| Crystal | Case | Method | Remark | Initial-state contribution to the Mo 3d5/2 core-level shift relative to Mo bonded to O and 4 Cl in gaseous MoOCl₄ [eV] |
|---|---|---|---|---|
| silicon (100) surface in the 2×1 reconstruction with one hydrogen atom bonded to each dimer atom | Mo atom (in Cl4HMo; bonded to H and 4 Cl) of reacted MoOCl4 (split into Cl4Mo (on H) and O (on Si)), adsorption density 0.85 nm⁻² | r²SCAN ΔSCF on r²SCAN+rVV10 geometries | not checked against measurements; other products may be lower; about the mean of a spin-split line; less sure for a transition metal in a compound | -3.05 |
| hydroxylated anatase TiO₂ (001) facet with 4.7 singly coordinated OH groups per nm² | Mo atom (bonded to O and 4 Cl, and to O of the surface) of intact adsorbed MoOCl4, adsorption density 0.78 nm⁻² | r²SCAN ΔSCF on r²SCAN+rVV10 geometries | not checked against measurements; the real surface's full reconstruction is left out; less sure for a transition metal in a compound | -0.09 |